Ga$_{3}$N$_{2}$Sb (I-4m2)
functional: GGA-PBEsol
theoretical energy gap: 0.00 eV